{"compound": "As dangling bond (backed by one Al, one Ga and one In) with added F near the interface of Al2O3 on As-terminated In0.5Ga0.5As(001)", "system": "1.1 Å deep in In0.5Ga0.5As, interface 1, top As-terminated In0.5Ga0.5As(001)/Al2O3 interface", "method": "HISS", "remark": "one site in one model; shallow levels aren't counted; a lower structure may be missing; the passivant doesn't stay bonded at the defect; the defect moves or rebonds away from this site", "stable charge from the valence band maximum to the conduction band minimum of In0.5Ga0.5As [e]": 0.00}